Calculated properties

Q: What does r2SCAN (on a learned potential's structures, which DFT didn't relax again where its forces were small, with any size correction from that potential's own relaxations) give for lithium metasilicate [Cmc2_1, No. 36] (ion: Li, by: vacancy, directions: 3)?
A: The migration barrier for Li by vacancies in all three directions is 0.84 eV.